Computed values

1. cubic YMgCu₄ in F4̄3m, cubic: r2SCAN formation energy -0.23 eV/atom
2. delafossite LuAgO2 in R-3m: r²SCANh calculated least direct gap 4.22 eV, calculated band gap with spin-orbit coupling 3.26 eV, density 8.38 g/cm³, energy above competing phases -7 meV/atom